According to RPBE on rescaled r2SCAN geometries, cleavage along a (0001) plane doped with Mn at Ru sites in elemental ruthenium (space group P6$_3$/mmc, #194) (Γ_Mn = 3.95 nm⁻² (1 per 4 primitive 2D cells), cell charge q = 0, cleaved between atomic planes spaced by 2.13 Å) (remark: not checked against measurements) has a relaxed work of separation (both faces together) of 4.70 J/m².

At the r2SCAN+rVV10 on r2SCAN geometries level, (10$\bar{1}$0) cleavage of rhenium (space group P6$_3$/mmc, #194) (cleaved between atomic layers spaced 1.59 Å apart) (remark: not checked against measurements; in r2SCAN the structure is unstable, or nearly so, even before it's strained) shows a relaxed work of separation (both faces together, in the 1×1 cell) of 7.06 J/m², a rigid work of separation (both faces together, unrelaxed) of 7.34 J/m² and a peak traction (in rigid separation, estimated at r2SCAN's peak opening) of 44.2 GPa.

At the PBEsol on rescaled r2SCAN geometries level, (110) cleavage of barium metastannate (space group Pm$\bar{3}$m, #221) (cubic perovskite, step-terminated cut, periodic cell of 5.84 Å by 8.27 Å in the cleavage plane) (remark: not checked against measurements; may depend on the slab's thickness) shows a relaxed work of separation (both faces together, for the lowest structure found in r2SCAN) of 2.55 J/m².

According to PBEsol on rescaled r2SCAN geometries, (101) cleavage of gallium sesquioxide (space group C2/m, #12) (β-gallia structure, lattice parameters b < c < a, monoclinic angle 104°, corrugated surfaces interpenetrating by 1.27 Å, gallium termination on each) (remark: not checked against measurements; may depend on the slab's thickness; the clean faces are a reconstruction, which may need heat to form) has a relaxed work of separation (both faces together, in the 1×1 cell) of 2.77 J/m².

At the PBEsol on rescaled r2SCAN geometries level, (010) cleavage of titanium monosilicide (space group Pnma, #62) (FeB type structure in the b < c < a setting, separation across a 1.82 Å gap, Ti,Si-terminated on both sides) (remark: not checked against measurements) shows a relaxed work of separation (both faces together, in the 1×1 cell) of 4.39 J/m², a rigid work of separation (both faces together, unrelaxed) of 4.73 J/m² and a peak traction (in rigid separation, estimated at r2SCAN's peak opening) of 34.4 GPa.

According to r²SCAN, cleavage along a (100) plane doped with Sn at Mo sites in molybdenum (space group Im$\bar{3}$m, #229) (Γ_Sn = 2.52 nm⁻² (1 per 4 primitive 2D cells), cell charge q = 0, cleaved between atomic planes spaced by 1.58 Å) (remark: not checked against measurements; r2SCAN probably overstates the clean faces' magnetism) has a relaxed work of separation (both faces together) of 5.63 J/m².

According to r²SCAN, (001) cleavage of zirconium trialuminide (space group I4/mmm, #139) (D0_23, cut between layers 2.14 Å apart, outermost Al per cell: 1 on one side, 2 on the other) (remark: not checked against measurements; r2SCAN probably overstates the clean faces' magnetism) has a relaxed work of separation (both faces together, in the 1×1 cell) of 3.39 J/m², a rigid work of separation (both faces together, unrelaxed) of 3.46 J/m², a peak traction (in rigid separation) of 21.2 GPa, an opening at the peak traction of 0.67 Å and a rigid work of separation per broken bond of 0.43 eV.

According to RPBE on rescaled r2SCAN geometries, (101) cleavage of niobium trialuminide (space group I4/mmm, #139) (D0₂₂ lattice, cleaved along a stepped path, 5.07 Å by 7.42 Å cell, included angle 73°) (remark: not checked against measurements; may be of another magnetic state) has a relaxed work of separation (both faces together, for the lowest structure found in r2SCAN) of 3.62 J/m².

According to r²SCAN, (111) cleavage of germanium (space group Fd$\bar{3}$m, #227) (cleaved between layers 2.46 Å apart, reconstructed surface cell 4.02 × 6.96 Å) (remark: not checked against measurements) has a relaxed work of separation (both faces together, for the lowest structure found in r2SCAN) of 2.26 J/m².

At the r²SCAN level, cleavage along a (111) plane doped with Te at Ir sites in iridium (space group Fm$\bar{3}$m, #225) (Γ_Te = 3.91 nm⁻² (1 per 4 primitive 2D cells), cell charge q = 0, cleaved between atomic planes spaced by 2.22 Å) (remark: not checked against measurements) shows a relaxed work of separation (both faces together) of 2.95 J/m².

At the RPBE on rescaled r2SCAN geometries level, (111) cleavage of Pt$_3$Ti (space group Pm$\bar{3}$m, #221) (L1₂ structure, cleaved between planes 2.26 Å apart, both faces terminated by mixed Pt–Ti layers) (remark: not checked against measurements) shows a relaxed work of separation (both faces together, in the 1×1 cell) of 2.91 J/m², a rigid work of separation (both faces together, unrelaxed) of 3.21 J/m² and a peak traction (in rigid separation, estimated at r2SCAN's peak opening) of 26.1 GPa.

According to r²SCAN, (100) cleavage of aluminium antimonide (space group F$\bar{4}$3m, #216) (interlayer spacing 1.54 Å at the cut, Al termination on one face and Sb on the other) (remark: not checked against measurements; the clean faces are a reconstruction, which may need heat to form; may depend on the slab's thickness) has a relaxed work of separation (both faces together, in the 1×1 cell) of 2.83 J/m².